Relaxed structures from a DFT study of Au on Zn's site in MgZnO2 (Pmc21)

They can include metastable forms and reference structures, such as a clean host or a free molecule. Learned potentials proposed many of the starting structures, and made any amorphous part.

A periodic cell (AuMg40O80Zn39, charge -1), relaxed in r2SCAN:
160
Lattice="13.0582 0 0 6.5291 5.614 -10.3053 6.5291 11.228 5.1527" pbc="T T T"
Zn 11.546 7.55 -7.782
Zn 17.836 7.551 -7.782
Mg 6.519 4.604 -7.735
Mg 9.803 4.602 -7.734
Mg 13.057 4.655 -7.72
Mg 16.324 4.655 -7.72
Zn 14.693 7.499 -7.743
Mg 9.779 10.25 -7.732
Mg 13.065 10.296 -7.728
Mg 16.314 10.297 -7.727
Mg 19.601 10.25 -7.731
Au 8.163 6.838 -7.423
O 10.158 6.425 -7.077
O 19.226 6.428 -7.079
O 13.11 6.527 -7.126
O 16.274 6.527 -7.125
O 11.449 9.396 -7.135
O 14.69 9.381 -7.142
O 17.93 9.398 -7.135
O 21.219 9.5 -7.075
O 19.573 12.147 -7.127
O 22.864 12.146 -7.127
O 13.06 12.159 -7.123
O 16.317 12.16 -7.123
Zn 4.908 3.749 -5.162
Zn 8.165 3.748 -5.164
Zn 11.419 3.747 -5.161
Mg 13.052 6.575 -5.161
Mg 16.328 6.574 -5.159
Zn 8.159 9.347 -5.166
Mg 13.053 12.178 -5.152
Mg 16.326 12.177 -5.15
Mg 19.592 12.157 -5.156
Mg 22.846 12.158 -5.157
Zn 14.691 3.743 -5.134
Mg 6.527 6.578 -5.135
Mg 9.796 6.577 -5.133
Zn 11.411 9.359 -5.145
Zn 14.687 9.355 -5.148
Zn 17.964 9.358 -5.145
Zn 14.689 14.974 -5.139
Zn 17.965 14.957 -5.142
Zn 21.218 14.956 -5.142
Zn 24.472 14.959 -5.144
O 13.05 4.703 -4.559
O 16.333 4.702 -4.56
O 14.69 7.474 -4.563
O 11.418 13.072 -4.564
O 14.689 13.076 -4.574
O 17.962 13.071 -4.563
O 21.219 13.073 -4.558
O 13.044 15.902 -4.559
O 16.335 15.902 -4.559
O 6.537 4.693 -4.541
O 9.79 4.692 -4.539
O 8.161 7.484 -4.478
O 11.434 7.485 -4.537
O 17.947 7.485 -4.537
O 9.803 10.309 -4.509
O 13.059 10.307 -4.548
O 16.317 10.306 -4.548
O 19.574 10.307 -4.51
O 19.593 15.92 -4.545
O 22.844 15.92 -4.545
Zn 4.905 1.871 -2.575
Zn 8.165 1.871 -2.587
Zn 11.425 1.871 -2.573
Mg 6.531 4.659 -2.575
Mg 9.792 4.658 -2.574
Mg 13.056 4.664 -2.584
Mg 16.323 4.664 -2.585
Zn 11.42 7.483 -2.561
Zn 14.685 7.471 -2.579
Zn 17.955 7.484 -2.561
Mg 13.054 10.249 -2.578
Mg 9.787 10.262 -2.551
Mg 16.325 10.25 -2.578
Mg 19.592 10.263 -2.552
Zn 14.687 13.037 -2.585
Zn 11.409 13.055 -2.573
Zn 17.972 13.056 -2.57
Zn 21.222 13.088 -2.562
Zn 14.691 1.878 -2.494
Zn 8.159 7.483 -2.522
O 4.899 3.758 -2
O 8.161 3.751 -1.99
O 11.423 3.757 -1.997
O 14.69 3.789 -2.011
O 13.053 6.534 -1.967
O 16.321 6.534 -1.968
O 11.424 9.362 -1.97
O 14.69 9.355 -1.987
O 17.955 9.364 -1.971
O 13.048 12.112 -1.973
O 16.33 12.113 -1.974
O 11.407 14.927 -1.995
O 14.689 14.895 -1.993
O 17.974 14.927 -1.994
O 21.22 14.969 -1.978
O 6.52 6.521 -1.949
O 9.799 6.52 -1.948
O 8.161 9.367 -1.947
O 9.781 12.129 -1.939
O 19.602 12.129 -1.94
Mg 6.541 0.943 -0.019
Mg 9.782 0.943 -0.02
Mg 3.272 0.954 0.003
Mg 13.052 0.955 0.003
Zn 14.694 3.731 0.019
Zn 4.89 3.756 -0.011
Zn 8.164 3.751 -0.002
Zn 11.435 3.757 -0.007
Mg 6.527 6.57 0.013
Mg 9.795 6.571 0.015
Mg 13.059 6.569 0.004
Mg 16.322 6.571 0.003
Zn 8.164 9.364 0.03
Zn 11.428 9.358 0.014
Zn 14.694 9.353 0.003
Zn 17.958 9.359 0.013
Mg 9.791 12.189 0.036
Mg 13.059 12.178 -0.002
Mg 16.325 12.178 -0.002
Mg 19.594 12.188 0.035
O 1.633 1.86 0.351
O 4.928 1.871 0.55
O 11.396 1.871 0.55
O 8.162 1.866 0.57
O 3.278 4.711 0.597
O 6.534 4.699 0.608
O 9.791 4.701 0.609
O 13.05 4.709 0.598
O 8.161 7.474 0.601
O 11.425 7.477 0.594
O 14.691 7.475 0.591
O 17.956 7.477 0.593
O 9.8 10.307 0.621
O 13.064 10.306 0.608
O 16.321 10.306 0.607
O 19.585 10.307 0.621
O 11.437 13.092 0.586
O 14.692 13.083 0.581
O 17.948 13.09 0.587
O 21.221 13.093 0.632
Zn 4.889 7.484 2.582
Zn 8.159 7.498 2.592
Zn 11.431 7.483 2.584
Zn 14.691 7.453 2.583
Mg 6.521 10.271 2.591
Mg 9.802 10.271 2.591
Mg 13.064 10.262 2.577
Mg 16.317 10.262 2.577
O 14.691 9.349 3.169
O 8.161 9.376 3.17
O 11.434 9.363 3.17
O 17.947 9.364 3.168
O 9.824 12.134 3.165
O 13.07 12.136 3.166
O 16.314 12.136 3.166
O 19.559 12.133 3.166

A periodic cell (AuMg40O80Zn39, atomic moments summing to 0.9 μB), relaxed in r2SCAN:
160
Lattice="13.0582 0 0 6.5291 5.614 -10.3053 6.5291 11.228 5.1527" pbc="T T T"
Mg 9.806 4.494 -7.775
Mg 19.459 10.354 -7.784
Mg 6.529 4.645 -7.72
Mg 13.056 4.638 -7.724
Mg 16.327 4.656 -7.721
Zn 11.494 7.487 -7.742
Zn 14.698 7.486 -7.735
Zn 17.959 7.481 -7.711
Mg 9.806 10.341 -7.748
Mg 13.046 10.279 -7.73
Mg 16.282 10.276 -7.741
Au 8.602 7.726 -7.528
O 10.009 6.281 -7.096
O 6.42 6.467 -7.101
O 13.087 6.514 -7.124
O 16.302 6.529 -7.129
O 11.411 9.372 -7.141
O 14.664 9.368 -7.141
O 17.904 9.383 -7.142
O 21.115 9.67 -7.122
O 13.052 12.146 -7.124
O 16.305 12.146 -7.133
O 19.544 12.198 -7.131
O 22.857 12.193 -7.122
Zn 4.903 3.748 -5.162
Zn 8.15 3.722 -5.151
Zn 11.425 3.712 -5.15
Zn 14.692 3.744 -5.152
Mg 6.526 6.562 -5.176
Mg 13.068 6.557 -5.155
Mg 16.33 6.572 -5.162
Zn 17.937 9.357 -5.153
Mg 13.051 12.175 -5.151
Mg 16.314 12.175 -5.159
Mg 19.58 12.183 -5.16
Mg 22.846 12.193 -5.151
Zn 14.679 14.958 -5.163
Zn 17.965 14.955 -5.167
Mg 9.825 6.499 -5.117
Zn 8.132 9.396 -5.121
Zn 11.414 9.353 -5.146
Zn 14.68 9.353 -5.149
Zn 21.219 14.967 -5.143
Zn 24.485 14.969 -5.135
O 13.05 4.686 -4.558
O 16.328 4.698 -4.558
O 8.188 7.479 -4.597
O 11.431 7.467 -4.574
O 14.694 7.472 -4.568
O 17.959 7.481 -4.557
O 11.424 13.081 -4.56
O 14.685 13.076 -4.566
O 17.946 13.076 -4.566
O 21.21 13.082 -4.56
O 16.323 15.898 -4.575
O 9.791 4.643 -4.524
O 6.536 4.69 -4.54
O 9.785 10.313 -4.549
O 13.046 10.302 -4.547
O 16.305 10.309 -4.543
O 19.559 10.316 -4.528
O 13.065 15.914 -4.545
O 19.582 15.916 -4.547
O 22.85 15.92 -4.544
Zn 4.903 1.873 -2.576
Zn 8.164 1.859 -2.568
Zn 11.436 1.855 -2.552
Zn 14.689 1.873 -2.551
Mg 9.784 4.632 -2.563
Mg 6.526 4.654 -2.576
Mg 13.048 4.655 -2.585
Mg 16.323 4.663 -2.588
Zn 8.157 7.476 -2.588
Zn 11.419 7.482 -2.585
Zn 14.69 7.478 -2.585
Zn 17.953 7.486 -2.579
Mg 9.788 10.27 -2.572
Mg 13.052 10.253 -2.575
Mg 16.317 10.255 -2.572
Mg 19.582 10.259 -2.56
Zn 14.678 13.05 -2.576
Zn 17.97 13.036 -2.577
Zn 11.425 13.078 -2.568
Zn 21.223 13.09 -2.568
O 8.149 3.742 -1.983
O 11.423 3.745 -1.991
O 4.891 3.755 -1.99
O 14.688 3.768 -1.999
O 6.531 6.53 -1.982
O 9.787 6.519 -1.996
O 13.052 6.533 -1.994
O 16.323 6.533 -1.978
O 8.16 9.351 -1.993
O 11.416 9.357 -1.993
O 14.685 9.355 -1.984
O 17.951 9.362 -1.973
O 9.79 12.133 -1.964
O 13.05 12.116 -1.968
O 16.321 12.122 -1.963
O 19.604 12.121 -1.957
O 14.679 14.927 -1.986
O 17.983 14.903 -1.985
O 11.419 14.951 -1.993
O 21.224 14.969 -1.988
Mg 3.299 0.935 0
Mg 6.543 0.943 -0.005
Mg 9.8 0.952 0.011
Zn 4.891 3.747 -0.004
Zn 8.152 3.742 0
Zn 11.41 3.74 -0.009
Zn 14.685 3.787 -0.015
Mg 6.525 6.569 -0.009
Mg 9.786 6.571 -0.019
Mg 13.052 6.59 -0.028
Mg 16.324 6.589 -0.011
Zn 8.162 9.358 0.006
Zn 11.423 9.366 -0.002
Zn 14.693 9.359 0.007
Zn 17.962 9.362 0.016
Mg 9.792 12.191 0.008
Mg 13.056 12.176 0.003
Mg 16.325 12.17 0.012
Mg 19.596 12.181 0.011
Mg 13.071 0.966 0.08
O 1.684 1.902 0.541
O 4.919 1.861 0.584
O 8.163 1.861 0.583
O 11.419 1.874 0.593
O 3.268 4.719 0.593
O 6.522 4.699 0.605
O 9.78 4.704 0.591
O 13.036 4.718 0.567
O 8.157 7.472 0.578
O 11.414 7.479 0.568
O 14.685 7.474 0.585
O 17.959 7.477 0.59
O 9.791 10.314 0.601
O 13.056 10.303 0.603
O 16.324 10.299 0.617
O 19.594 10.312 0.621
O 11.429 13.09 0.589
O 14.69 13.069 0.596
O 17.96 13.063 0.61
O 21.22 13.092 0.606
Zn 4.906 7.508 2.581
Zn 8.146 7.487 2.569
Zn 11.388 7.509 2.559
Zn 14.673 7.489 2.576
Mg 6.529 10.292 2.599
Mg 9.786 10.28 2.574
Mg 13.056 10.271 2.573
Mg 16.32 10.269 2.59
O 8.158 9.366 3.155
O 11.417 9.38 3.154
O 14.684 9.372 3.171
O 17.959 9.381 3.177
O 9.801 12.148 3.183
O 13.056 12.14 3.178
O 16.324 12.141 3.19
O 19.597 12.153 3.237

A periodic cell (AuMg40O80Zn39, charge +2, atomic moments summing to 0.9 μB), relaxed in r2SCAN:
160
Lattice="13.0582 0 0 6.5291 5.614 -10.3053 6.5291 11.228 5.1527" pbc="T T T"
Mg 9.808 4.426 -7.808
Mg 6.538 4.55 -7.762
Mg 9.798 10.347 -7.751
Mg 19.422 10.382 -7.793
Mg 13.061 4.626 -7.706
Mg 16.328 4.644 -7.702
Zn 11.507 7.474 -7.746
Zn 14.682 7.471 -7.706
Zn 17.861 7.526 -7.734
Mg 13.02 10.255 -7.7
Mg 16.258 10.274 -7.712
Au 8.393 7.598 -7.416
O 9.938 6.269 -7.198
O 6.368 6.453 -7.179
O 21.078 9.598 -7.19
O 13.066 6.506 -7.088
O 16.317 6.526 -7.087
O 11.359 9.334 -7.132
O 14.649 9.347 -7.12
O 17.899 9.375 -7.129
O 13.046 12.139 -7.139
O 16.294 12.151 -7.141
O 19.551 12.193 -7.105
O 22.841 12.176 -7.099
O 8.269 7.535 -5.367
Mg 9.924 6.447 -5.187
Mg 6.509 6.544 -5.192
Mg 13.054 12.182 -5.156
Mg 16.308 12.185 -5.156
Zn 14.685 14.933 -5.199
Zn 17.981 14.955 -5.165
Zn 4.904 3.736 -5.115
Zn 8.165 3.707 -5.142
Zn 11.447 3.701 -5.121
Zn 14.7 3.742 -5.122
Mg 13.092 6.554 -5.111
Mg 16.34 6.567 -5.107
Zn 11.421 9.352 -5.136
Zn 14.681 9.36 -5.131
Zn 17.93 9.368 -5.14
Zn 8.138 9.549 -5.125
Mg 19.571 12.213 -5.137
Mg 22.86 12.221 -5.13
Zn 21.227 14.973 -5.126
Zn 24.482 14.979 -5.141
O 11.437 7.463 -4.567
O 17.998 7.483 -4.559
O 14.681 13.077 -4.555
O 13.084 15.915 -4.558
O 16.317 15.877 -4.594
O 6.559 4.717 -4.541
O 9.794 4.651 -4.519
O 13.061 4.684 -4.52
O 16.334 4.695 -4.519
O 14.711 7.479 -4.55
O 9.796 10.328 -4.536
O 13.04 10.307 -4.545
O 16.314 10.314 -4.537
O 19.554 10.328 -4.517
O 11.439 13.1 -4.545
O 17.934 13.085 -4.549
O 21.214 13.086 -4.541
O 19.586 15.916 -4.523
O 22.861 15.925 -4.518
Zn 8.163 1.859 -2.555
Zn 14.697 1.87 -2.553
Mg 6.531 4.638 -2.571
Mg 9.789 4.621 -2.558
Zn 11.444 7.49 -2.572
Zn 14.696 7.492 -2.565
Zn 17.944 7.494 -2.568
Mg 9.806 10.289 -2.555
Mg 13.051 10.263 -2.564
Mg 16.318 10.266 -2.557
Zn 14.679 13.037 -2.565
Zn 17.968 13.042 -2.561
Zn 11.431 13.086 -2.557
Zn 21.225 13.101 -2.553
Zn 4.895 1.863 -2.544
Zn 11.448 1.851 -2.53
Mg 13.062 4.645 -2.549
Mg 16.32 4.648 -2.548
Mg 19.568 10.281 -2.545
Zn 8.17 7.486 -2.114
O 8.154 3.745 -1.961
O 11.427 3.745 -1.978
O 4.899 3.753 -1.975
O 6.529 6.521 -1.966
O 9.803 6.511 -1.972
O 13.06 6.53 -1.985
O 16.329 6.531 -1.975
O 8.161 9.38 -1.99
O 11.415 9.356 -1.981
O 14.684 9.364 -1.978
O 17.954 9.358 -1.969
O 9.797 12.149 -1.953
O 13.045 12.126 -1.95
O 14.683 14.926 -1.974
O 17.985 14.916 -1.957
O 11.428 14.968 -1.954
O 21.23 14.976 -1.956
O 14.692 3.743 -1.923
O 16.324 12.13 -1.947
O 19.606 12.135 -1.945
Mg 6.55 0.936 0.006
Mg 9.804 0.945 0.012
Zn 4.895 3.739 0.003
Zn 8.144 3.724 0.025
Zn 11.399 3.74 -0.007
Zn 14.685 3.808 0.041
Mg 6.484 6.534 0.047
Mg 9.829 6.535 0.039
Mg 13.059 6.598 -0.02
Mg 16.317 6.593 -0.005
Zn 11.426 9.365 0.016
Zn 14.69 9.363 0.014
Zn 17.953 9.369 0.028
Mg 9.803 12.2 0.017
Mg 13.057 12.173 0.023
Mg 16.327 12.175 0.029
Mg 19.597 12.191 0.021
Mg 3.304 0.924 0.061
Mg 13.092 0.97 0.116
Zn 8.161 9.416 0.071
O 8.159 7.47 0.504
O 8.172 1.844 0.62
O 4.922 1.856 0.604
O 11.433 1.87 0.611
O 3.274 4.717 0.604
O 6.516 4.675 0.637
O 9.777 4.678 0.626
O 13.023 4.718 0.568
O 11.427 7.479 0.594
O 14.686 7.475 0.601
O 17.944 7.482 0.605
O 9.802 10.328 0.626
O 13.057 10.302 0.616
O 16.319 10.303 0.624
O 19.581 10.326 0.641
O 11.433 13.091 0.621
O 14.69 13.073 0.612
O 17.965 13.063 0.635
O 21.227 13.09 0.624
O 1.725 1.922 0.844
Zn 8.139 7.479 2.541
Zn 4.889 7.51 2.594
Zn 11.392 7.516 2.584
Zn 14.67 7.503 2.589
Mg 9.793 10.295 2.606
Mg 13.064 10.274 2.585
Mg 16.316 10.275 2.594
Mg 19.581 10.309 2.624
O 8.156 9.352 3.123
O 11.423 9.384 3.164
O 14.688 9.374 3.192
O 17.954 9.382 3.182
O 13.057 12.142 3.195
O 16.329 12.146 3.201
O 9.784 12.159 3.25
O 19.623 12.17 3.292

A periodic cell (AuMg16O32Zn15, charge +1, atomic moments summing to 1.8 μB), relaxed in r2SCAN with forces of up to 0.11 eV/Å left:
64
Lattice="-6.5291 5.614 5.1527 -6.5291 5.614 -5.1527 -6.5291 -5.614 5.1527" pbc="T T T"
Mg -6.54 4.64 -2.6
Mg -9.798 4.683 -2.566
O -8.177 3.783 -1.978
O -4.914 3.776 -1.992
O -9.808 6.55 -1.956
Mg -9.74 0.894 -0.085
Zn -11.44 3.761 -0.054
Mg -6.54 0.985 0.003
Mg -3.288 0.982 0.003
Zn -8.178 3.752 0.002
Zn -4.906 3.751 -0.01
Mg -13.068 6.574 0.019
Mg -9.819 6.572 0.018
Zn -11.439 9.36 -0.016
O -11.444 1.75 0.33
O -8.191 1.87 0.586
O -4.913 1.879 0.603
O -13.047 4.682 0.628
O -9.832 4.68 0.627
O -6.544 4.705 0.573
O -11.443 7.483 0.593
O -13.075 10.299 0.594
Au -11.442 2.121 2.398
Mg -6.543 4.654 2.542
Mg -9.815 -0.976 2.551
Mg -6.561 -0.93 2.591
Zn -14.754 1.903 2.557
Zn -8.129 1.906 2.559
Zn -4.914 1.879 2.586
Mg -13.112 4.74 2.603
Mg -9.777 4.74 2.603
Zn -14.713 7.531 2.553
Zn -11.45 7.51 2.576
O -4.914 -1.848 3.136
O -4.914 3.763 3.15
O -16.317 6.528 3.115
O -8.18 -1.836 3.174
O -13.122 0.927 3.175
O -9.761 0.926 3.172
O -6.548 0.937 3.199
O -14.705 3.766 3.156
O -8.182 3.769 3.156
O -13.093 6.595 3.185
O -9.807 6.594 3.186
O -11.445 3.969 3.358
Mg -6.618 -4.722 5.063
Zn -14.699 3.746 5.149
Zn -8.179 3.748 5.149
Zn -8.167 -1.864 5.154
Mg -13.066 0.976 5.188
Mg -9.82 0.978 5.187
Zn -11.449 3.801 5.324
O -8.166 -3.746 5.738
O -9.8 -0.907 5.725
O -14.711 1.867 5.721
O -11.443 1.89 5.747
O -8.176 1.869 5.722
O -16.333 4.684 5.746
O -13.111 4.738 5.786
O -9.779 4.731 5.781
Mg -9.814 -0.961 7.693
Zn -14.715 1.911 7.704
Zn -11.444 1.857 7.749
O -13.103 0.916 8.264

A periodic cell (AuMg16O32Zn15, charge -1), relaxed in r2SCAN:
64
Lattice="-6.5291 5.614 5.1527 -6.5291 5.614 -5.1527 -6.5291 -5.614 5.1527" pbc="T T T"
Mg -6.55 4.52 -2.642
Mg -9.788 4.683 -2.568
O -8.198 3.694 -2.009
O -4.895 3.72 -2.006
O -9.834 6.563 -1.999
Mg -9.805 0.963 0.034
Mg -6.54 0.963 -0.025
Mg -3.272 0.95 -0.03
Zn -8.151 3.749 -0.03
Zn -11.434 3.761 -0.005
Zn -4.902 3.752 -0.022
Mg -9.793 6.6 -0.041
Zn -11.416 9.364 -0.015
O -11.442 1.885 0.323
O -4.902 1.861 0.548
O -9.774 4.732 0.546
O -8.154 1.875 0.569
O -13.076 4.732 0.585
O -6.525 4.675 0.625
O -11.434 7.477 0.571
O -13.069 10.289 0.558
Zn -14.736 1.904 2.547
Zn -4.921 1.876 2.535
Mg -9.705 4.727 2.501
Mg -9.803 -0.945 2.579
Mg -6.546 -0.918 2.566
Zn -8.211 1.865 2.563
Mg -6.524 4.65 2.584
Mg -13.098 4.702 2.556
Zn -14.74 7.445 2.553
Zn -11.415 7.452 2.561
Au -12.027 2.181 2.905
O -4.91 -1.8 3.134
O -8.153 3.758 3.145
O -8.155 -1.855 3.153
O -13.347 0.637 3.248
O -9.684 0.85 3.216
O -6.527 0.949 3.157
O -4.903 3.746 3.155
O -14.746 3.795 3.15
O -11.348 4.107 3.212
O -16.325 6.508 3.197
O -13.078 6.568 3.16
O -9.759 6.573 3.156
Mg -6.543 -4.657 5.143
Zn -8.166 -1.854 5.136
Mg -9.818 0.964 5.13
Mg -6.546 0.978 5.119
Zn -8.192 3.74 5.123
Zn -14.696 3.759 5.133
Mg -13.058 0.942 5.193
Zn -11.429 3.745 5.202
O -8.186 -3.743 5.715
O -14.695 1.88 5.724
O -8.174 1.869 5.728
O -13.077 4.714 5.748
O -9.808 -0.921 5.751
O -11.421 1.861 5.843
O -16.329 4.687 5.758
O -9.782 4.712 5.77
Mg -9.834 -0.937 7.711
Zn -14.667 1.902 7.709
Zn -11.436 1.891 7.849
O -13.095 0.897 8.313

A periodic cell (AuMg16O32Zn15, charge -1), relaxed in r2SCAN with forces of up to 0.16 eV/Å left:
64
Lattice="-6.5291 5.614 5.1527 -6.5291 5.614 -5.1527 -6.5291 -5.614 5.1527" pbc="T T T"
Mg -6.533 4.667 -2.578
O -4.902 3.73 -1.995
O -8.177 3.756 -1.99
O -9.821 6.546 -1.973
Mg -6.538 0.945 -0.012
Mg -3.287 0.949 -0.028
Mg -9.823 0.977 -0.001
Zn -11.451 3.809 -0.015
Zn -8.17 3.762 -0.011
Zn -4.904 3.75 -0.007
Mg -9.796 6.584 -0.011
Zn -11.437 9.366 0.006
O -11.483 1.917 0.296
O -8.161 1.87 0.565
O -4.91 1.862 0.563
O -13.101 4.736 0.583
O -9.796 4.717 0.594
O -6.531 4.697 0.602
O -11.434 7.481 0.586
O -13.066 10.31 0.6
Zn -8.112 1.895 2.548
Mg -9.774 -1.028 2.556
Mg -6.55 -0.934 2.587
Mg -3.264 -0.931 2.567
Au -11.036 1.651 2.596
Zn -14.719 1.888 2.56
Zn -4.882 1.878 2.553
Mg -9.818 4.642 2.567
Mg -16.346 4.658 2.611
Mg -13.1 4.679 2.554
Mg -6.535 4.655 2.566
Zn -14.713 7.498 2.599
Zn -11.446 7.455 2.573
O -4.902 -1.812 3.135
O -8.14 -1.926 3.154
O -13.251 0.853 3.216
O -6.477 0.94 3.17
O -14.715 3.767 3.165
O -8.163 3.762 3.161
O -4.917 3.75 3.172
O -11.477 3.945 3.222
O -16.33 6.528 3.17
O -9.802 6.53 3.16
O -13.09 6.55 3.178
O -9.339 0.646 3.398
Zn -8.19 -1.855 5.133
Mg -13.055 0.971 5.134
Mg -6.552 0.987 5.131
Zn -14.682 3.748 5.148
Mg -6.576 -4.657 5.152
Zn -11.443 3.74 5.153
Zn -8.172 3.755 5.152
Mg -9.786 0.948 5.256
O -8.207 -3.74 5.722
O -14.699 1.871 5.736
O -16.324 4.698 5.738
O -9.818 -0.946 5.809
O -11.435 1.868 5.803
O -8.154 1.897 5.779
O -13.084 4.709 5.778
O -9.792 4.707 5.756
Zn -14.69 1.833 7.715
Zn -11.461 1.893 7.811
O -13.088 0.885 8.327

A periodic cell (AuMg16O32Zn15, atomic moments summing to 0.9 μB), relaxed in r2SCAN:
64
Lattice="-6.5291 5.614 5.1527 -6.5291 5.614 -5.1527 -6.5291 -5.614 5.1527" pbc="T T T"
Mg -6.522 4.655 -2.574
Mg -9.776 4.66 -2.536
O -8.155 3.742 -1.973
O -4.897 3.741 -1.992
O -9.804 6.526 -1.949
Mg -9.698 0.854 -0.05
Mg -6.514 0.947 0.012
Mg -3.278 0.946 0.008
Zn -11.427 3.721 -0.026
Zn -8.157 3.729 0.01
Zn -4.897 3.734 -0.01
Mg -13.059 6.561 0.014
Mg -9.792 6.56 0.015
Zn -11.426 9.339 0.001
O -11.426 1.659 0.26
O -8.149 1.847 0.586
O -4.895 1.856 0.6
O -13.045 4.676 0.617
O -9.808 4.674 0.621
O -6.527 4.69 0.583
O -11.425 7.453 0.598
O -13.071 10.254 0.612
Au -11.43 2.291 2.21
Mg -6.527 4.627 2.547
Mg -9.801 -0.962 2.58
Mg -6.547 -0.954 2.616
Zn -14.7 1.856 2.58
Zn -8.154 1.855 2.58
Zn -4.895 1.858 2.59
Mg -13.079 4.674 2.607
Mg -9.775 4.672 2.61
Zn -14.683 7.487 2.569
Zn -11.426 7.476 2.584
O -16.286 6.489 3.146
O -8.167 -1.875 3.179
O -4.897 -1.876 3.159
O -13.117 0.894 3.181
O -9.725 0.889 3.186
O -6.514 0.913 3.203
O -14.694 3.746 3.167
O -8.155 3.746 3.167
O -4.897 3.746 3.162
O -13.061 6.536 3.193
O -9.79 6.535 3.19
O -11.427 3.941 3.421
Mg -6.624 -4.76 5.101
Mg -13.036 0.958 5.138
Mg -9.813 0.956 5.139
Zn -8.167 -1.885 5.161
Zn -14.674 3.711 5.157
Zn -8.178 3.711 5.158
Zn -11.426 3.74 5.363
O -8.173 -3.769 5.738
O -9.796 -0.926 5.741
O -14.682 1.834 5.738
O -8.168 1.835 5.741
O -11.427 1.839 5.799
O -16.309 4.639 5.763
O -13.091 4.707 5.812
O -9.762 4.707 5.812
Mg -9.795 -0.987 7.704
Zn -14.696 1.869 7.719
Zn -11.426 1.811 7.794
O -13.094 0.873 8.299

A periodic cell (AuMg16O32Zn15, charge +1, net moment 2 μB), relaxed in HSE06:
64
Lattice="-6.5291 5.614 5.1527 -6.5291 5.614 -5.1527 -6.5291 -5.614 5.1527" pbc="T T T"
Mg -6.518 4.616 -2.601
O -4.905 3.732 -1.985
O -8.165 3.778 -1.986
O -9.78 6.541 -1.974
Mg -9.766 0.926 -0.02
Mg -6.537 0.961 -0.001
Mg -3.266 0.966 -0.003
Zn -8.171 3.75 -0.001
Zn -4.906 3.732 0.002
Zn -11.44 3.813 -0.023
Mg -9.792 6.583 -0.002
Zn -11.444 9.34 -0.011
O -11.411 1.887 0.595
O -8.176 1.865 0.59
O -4.902 1.853 0.584
O -13.084 4.709 0.568
O -9.804 4.704 0.595
O -6.536 4.689 0.607
O -11.424 7.472 0.597
O -13.068 10.305 0.591
Mg -9.778 -1.101 2.526
Mg -13.171 4.744 2.526
Mg -6.539 -0.956 2.592
Mg -3.263 -0.939 2.573
Zn -14.729 1.906 2.552
Zn -8.104 1.86 2.559
Zn -4.888 1.861 2.563
Mg -6.548 4.636 2.581
Mg -9.792 4.72 2.556
Zn -14.711 7.519 2.575
Zn -11.444 7.463 2.582
Au -11.237 1.951 2.758
O -8.138 -1.913 3.162
O -4.893 -1.869 3.151
O -9.641 0.708 3.214
O -13.08 0.91 3.181
O -6.51 0.917 3.179
O -8.208 3.733 3.155
O -4.926 3.732 3.166
O -14.715 3.757 3.165
O -11.526 3.97 3.169
O -16.338 6.539 3.161
O -13.099 6.575 3.183
O -9.787 6.558 3.181
Mg -6.543 -4.675 5.149
Zn -8.179 -1.883 5.137
Mg -6.526 0.976 5.144
Zn -14.683 3.736 5.146
Zn -8.181 3.746 5.149
Mg -13.057 0.941 5.197
Mg -9.751 0.892 5.215
Zn -11.45 3.812 5.2
O -8.151 -3.76 5.741
O -14.679 1.857 5.735
O -11.399 1.876 5.66
O -8.159 1.869 5.741
O -16.333 4.676 5.724
O -9.802 -0.961 5.79
O -13.085 4.708 5.776
O -9.8 4.706 5.752
Zn -14.67 1.842 7.723
Zn -11.425 1.874 7.707
Mg -9.832 -0.969 7.754
O -13.032 0.905 8.324

A periodic cell (AuMg16O32Zn15, net moment 1 μB), relaxed in HSE06:
64
Lattice="-6.5291 5.614 5.1527 -6.5291 5.614 -5.1527 -6.5291 -5.614 5.1527" pbc="T T T"
Mg -6.545 4.651 -2.57
O -8.189 3.743 -1.988
O -4.92 3.718 -1.989
O -9.819 6.543 -1.979
Mg -9.77 0.936 -0.014
Mg -6.536 0.95 -0.018
Mg -3.262 0.962 -0.001
Zn -4.92 3.736 -0.004
Zn -11.43 3.793 -0.023
Zn -8.165 3.756 -0.006
Mg -9.786 6.59 -0.014
Zn -11.454 9.343 -0.005
Mg -13.043 0.958 0.069
O -4.907 1.85 0.57
O -11.377 1.904 0.556
O -8.158 1.865 0.579
O -13.088 4.708 0.555
O -9.796 4.719 0.589
O -6.535 4.691 0.627
O -11.427 7.468 0.594
O -13.071 10.296 0.604
Mg -9.796 -1.104 2.521
Mg -13.185 4.723 2.513
Mg -6.549 -0.952 2.591
Mg -3.268 -0.935 2.577
Zn -14.681 1.854 2.583
Zn -8.102 1.873 2.552
Zn -4.894 1.866 2.553
Mg -9.788 4.715 2.554
Mg -6.541 4.663 2.595
Zn -14.724 7.503 2.564
Zn -11.447 7.453 2.58
Au -11.022 2.094 2.743
O -4.902 -1.858 3.141
O -8.147 -1.911 3.16
O -9.6 0.683 3.199
O -13.173 0.847 3.208
O -6.508 0.92 3.175
O -14.73 3.749 3.161
O -4.931 3.734 3.169
O -8.184 3.751 3.163
O -11.534 4.034 3.177
O -16.338 6.519 3.162
O -13.107 6.561 3.167
O -9.784 6.558 3.182
Zn -8.187 -1.89 5.136
Mg -13.062 0.942 5.125
Mg -6.53 0.973 5.136
Zn -14.687 3.725 5.138
Mg -9.773 0.893 5.188
Zn -8.18 3.748 5.155
Zn -11.457 3.786 5.194
O -8.163 -3.755 5.742
O -11.409 1.868 5.705
O -8.17 1.86 5.729
O -16.336 4.672 5.718
O -9.812 -0.96 5.783
O -14.681 1.858 5.756
O -13.09 4.705 5.774
O -9.806 4.702 5.754
Mg -9.836 -0.979 7.748
Zn -14.655 1.836 7.737
Zn -11.431 1.872 7.729
O -13.032 0.911 8.376
